Computed values

PbMg2ZnSe4 (space group Pm)
functional: HSE
lowest q = 0 optical phonon frequency ν_opt (minus sign if imaginary): 29.35 cm-1